Computed values

Crystal	System	Theory	Remark	Result
InGaZnO4 quenched into the amorphous state at 270 K ps⁻¹	O atom (bonded to 3 Ga; 1.98 Å from the defect) at interstitial H (charge -1; as a hydroxyl; nearest metals Ga at 2.5 Å, Zn at 2.6 Å, Ga at 2.6 Å, In at 2.8 Å and Ga at 3.0 Å)	r²SCAN	not checked against measurements; a learned potential made the glass; metals trap two of the electrons, and in HSE06 such forms are almost never as stable as charge +1; includes a lasting rearrangement of the glass; without the cell's charged background, about 0.2 eV higher per unit of positive charge; with the core hole its sign may differ	initial-state O 1s core-level shift (CLS) from the mean O binding energy in the defect-free film 1.29 eV; initial-state O 1s core-level shift (CLS) from the same atom's binding energy in the pristine structure 0.69 eV
ScCp adsorbed on Al/Sc-terminated Al3Sc(111) precovered with 13.8 Al per nm²	A = 1.16 nm²	rev-vdW-DF2	this method missed its lab check on clean surfaces	formation energy relative to Sc(s), CH4(g) and H2(g) 3.85 eV; shift in adsorption energy vs. the clean surface (positive if weaker) 0.28 eV
fluorinated m-HfO2(-111) (18.3 F/nm²) with adsorbed AsH3	non-dissociative adsorption, θ = 0.76 nm⁻²	ωB97M-V//r²SCAN+rVV10	not checked against measurements; the surface is metastable, as it has a lower form; a bond of the surface opens	adsorption energy, defined as E(adsorbate/surface) − E(surface) − E(free adsorbate) -0.54 eV
gas-phase dissociative ionization e⁻ + SnH2(OMe2) → SnH2 + Me2O⁺ + 2 e⁻	-	ωB97M-V//ωB97X-D3(BJ)	not checked against measurements	thermodynamic energy threshold E_thr at 0 K 10.38 eV
individual Al atom on the (100) surface of Cu	-	r²SCAN+rVV10	-	energy change on exchange with a top-layer atom -0.136 eV
bare (0001) surface of α-Al2O3	surface Al atom (bonded to 3 O, and to Cl of the adsorbate; 0.6 Å above the adsorbate-free surface's top heavy atom; one of 2 alike) beside reacted SiH2Cl2 (split into SiH2 (on O) and 2 × Cl (on Al)), 0.73 nm⁻² coverage	r²SCAN ΔSCF on r²SCAN+rVV10 geometries	its lab check passed, but had no case like this; other products may be lower	Al 2p3/2 chemical shift referenced to the substrate's own Al 2p3/2 line -0.23 eV; Al 2p3/2 BE shift from the substrate line (initial-state part only) -0.48 eV; final-state (screening) contribution to the Al 2p3/2 binding energy shift from the substrate line 0.25 eV
HF/HCl-induced Si–O scission in Si(OSiH3)2(OH)-OSiH3 (a cluster mimicking SiO2) in aqueous medium	extra explicit H2O: 3, etchant: 1 mol/L, preassociated, mechanism: associative	LC-ωPBE-D3(BJ)/SMD//B3LYP-D4	this method missed its lab check	reactant-complex free energy at 25 °C, referenced to the free reactants 25.5 kJ mol⁻¹; Gibbs energy change at 25 °C on going from the separated reactants to transition state 1 (Si-F formation accompanied by 3 H transfers) 68.0 kJ mol⁻¹; free-energy difference at 25 °C (first intermediate, an adduct, minus separated reactants) 38.7 kJ mol⁻¹; Gibbs free energy of the second intermediate (adduct) relative to the separated reactants at 25 °C 46.9 kJ mol⁻¹; ΔG(separated reactants → adduct IM3) at 25 °C 45.0 kJ mol⁻¹; ΔG(isolated reactants → Si–O cleavage TS4) at 25 °C 47.6 kJ mol⁻¹
amorphous In-Ga-Zn-O (In:Ga:Zn = 3:1:2)	Zn atom (bonded to 4 O; 3.29 Å from the defect) at interstitial H (charge -1; as a hydroxyl; nearest metals Zn at 2.2 Å, In at 2.4 Å, In at 2.6 Å, In at 2.7 Å and Ga at 3.0 Å)	r²SCAN	such values missed their lab check; a learned potential made the glass; metals trap two of the electrons, and in HSE06 such forms are almost never as stable as charge +1	⁶⁷Zn quadrupolar coupling constant C_Q 37.7 MHz; ηQ 0.62
cesium–bismuth neutral-atom pair in isolation	lowest state found, classical two-body scattering using the repulsive portion of V(R), COM collision energy	scalar-relativistic ωB97M-V	not checked against measurements	cross section for momentum transfer at an energy of 100 eV 6.71 Å²; cross section for momentum transfer at an energy of 300 eV 4.24 Å²; cross section for momentum transfer at an energy of 1000 eV 2.42 Å²; cross section for momentum transfer at an energy of 3000 eV 1.34 Å²
Ga (single atom) / free-standing pristine 1L 1T-PtSe2	-	HSE06+rVV10 on r²SCAN+rVV10 geometries	the same calculation in r2SCAN+rVV10 missed its lab check; may not be converged	binding energy at the most stable site, relative to the free atom (positive = bound) 2.68 eV; energy at the penetration transition state, referenced to the free atom -0.28 eV
gaseous Sb(OH)2	name: dihydroxoantimony	r²SCAN-D4//ωB97X-D3(BJ)	not checked against measurements	IE_v 7.91 eV; first adiabatic ionization energy 7.42 eV; electron affinity at the fixed neutral geometry 0.67 eV; adiabatic electron affinity (AEA) 0.96 eV; VDE of the anion 1.11 eV
GaN (hexagonal, P63mc) with 2.78% Te occupancy on the N site (1.2×10²¹ cm⁻³)	neutral dopants in a periodic supercell, undoped r2SCAN lattice parameters, without SOC	HSE06 on r²SCAN geometries	not checked against measurements; the valence band edge is ill-defined	calculated mean energy of the in-gap dopant band (VBM = 0) 0.21 eV; calculated offset from the valence band maximum to the bottom of the in-gap dopant band 0.07 eV; calculated maximum energy of the in-gap impurity band (IB), referenced to Ev 0.36 eV; fractional occupancy f of the in-gap impurity band 100 %; Te contribution to the impurity band in the band gap 29 %; in-gap IB weight on the NN atoms of Te 10 %
otherwise uncovered (001) face of silicon in its 2×1 reconstruction	band of the scissor of SiH2 bonded to two Si (one mode per cell) at the reacting site before the step SiH2* → Si* + H2(g) (bridging the two atoms of one dimer (Si and Si)), simulation cell of 2.4 nm²	PBEsol	-	harmonic vibrational frequency 829 1/cm
lithium–carbon neutral-atom pair in isolation	zero of energy at infinitely separated atoms, lowest electronic state obtained	scalar-relativistic MP2	not checked against measurements	potential energy of interaction with the atoms 0.05 Å apart 3906.6 eV; potential energy of interaction with the atoms 0.07 Å apart 2527.9 eV; potential energy of interaction with the atoms 0.1 Å apart 1550.2 eV; potential energy of interaction with the atoms 0.125 Å apart 1121.7 eV; potential energy of interaction with the atoms 0.15 Å apart 848.8 eV; potential energy of interaction with the atoms 0.2 Å apart 524.5 eV
t-phase HfO2 (space group P42/nmc) with 6.25 cation% Sc and 6.25 cation% Ta	fully relaxed Hf28Sc2Ta2O64 supercell, one special quasi-random structure	HSE06	the same calculation in r2SCAN+rVV10 missed its lab check; the tetragonal cell is distorted, and is tetragonal only on average; the cell is held, and may deform if free; functionals disagree widely	average low-frequency dielectric constant at constant strain 46.0; smallest principal value of εr^S (static) 18.4; second-largest principal static permittivity at constant strain 56.6; largest principal static εr at constant strain 63.0
aqueous-phase [Hf(NO2)(OH)3(H2O)3]	capped octahedral, singlet, ligand bound by 1 O; ligand, in any protonation state: nitrite	ωB97M-V/SMD//B3LYP-D4 with 12 explicit outer waters	-	total IAO charge of the explicit outer hydration shell -0.07 e